Computed values

1. (100)-oriented orthorhombic SrCrMn2F8 surface (Cmmm, no. 65), 3.5 Å slab: GGA-PBEsol (remark: not the ground state) maximum site-projected spin moment 4.162 Bohr magnetons
2. MnB4O7 (Cmcm): GGA-PBEsol maximum site-projected spin moment 4.481 Bohr magnetons
3. MnAu4Ag (P4/mmm), (101) surface, 9.4 Å film: SCAN+rVV10 (remark: not the ground state) maximum site-projected spin moment 4.271 Bohr magnetons
4. rhombohedral SrMnF6 (R-3m, no. 166), S_F center, 1 out of 24: HSE maximum site-projected spin moment 2.781 Bohr magnetons
5. orthorhombic BaDy2NiO5 (Immm, no. 71): r²SCAN maximum site-projected spin moment 4.855 Bohr magnetons
6. Fe6Co5Ni (P-3m1), (10-10) surface, 10.3 Å film: HSE (remark: doubtful: the result may have an error that comes from the set-up or the analysis) maximum site-projected spin moment 3.410 Bohr magnetons
7. (001)-oriented tetragonal FeCo4Ni4 surface (I4/mmm, no. 139), 3.5 Å slab: GGA-PBEsol maximum site-projected spin moment 2.882 Bohr magnetons
8. Cs4CrTe4 (I-42m), (110) surface, 5.3 Å film: HSE maximum site-projected spin moment 3.169 Bohr magnetons
9. NpO2 (Fm-3m), (110) surface, 5.6 Å film: GGA-PBEsol maximum site-projected spin moment 2.610 Bohr magnetons
10. rhombohedral BaPb2C2O6F2 (R-3m, no. 166), In_Pb center, 1 out of 8: rVV10 (remark: doubtful: the result may have an error that comes from the set-up or the analysis) maximum site-projected spin moment 0.191 Bohr magnetons
11. Cs3SO4F (P-43m), neutral H interstitial, 36-atom cell: GGA-PBEsol (remark: doubtful: differences from other cells or methods may come from unequal k-meshes, smearings or other settings) maximum site-projected spin moment 0.721 Bohr magnetons
12. (11-20)-oriented rhombohedral BaCoF6 surface (R-3m, no. 166), 10.9 Å slab: MS0 maximum site-projected spin moment 3.444 Bohr magnetons
13. NiVO4 (C2/c): PBEsol+SOC maximum site-projected spin moment 0.720 Bohr magnetons, maximum absolute m_orb over all atomic sites 0.071 Bohr magnetons
14. tetragonal K2TlFeO4 (I-4, no. 82): PBEsol+SOC (remark: not the ground state) maximum site-projected spin moment 3.755 Bohr magnetons, maximum absolute m_orb over all atomic sites 0.011 Bohr magnetons
15. triclinic K2Cu3Ge5O14 (P-1, no. 2): PBEsol+D3(BJ) maximum site-projected spin moment 0.598 Bohr magnetons
16. Sr2CuCrO3S (P4/nmm), (100) surface, 5.8 Å film: r2SCAN+rVV10 maximum site-projected spin moment 2.456 Bohr magnetons